First-principles data

Compound; Symmetry; Functional; Refractive index along a* (λ = 589 nm); Refractive index along the b axis at 589 nm; Refractive index n in the crystallographic c direction at λ = 589 nm
(H3O)(HF)F; No. 14; r2SCAN+rVV10 shifted to the HSE06 gap; 1.36; 1.38; 1.40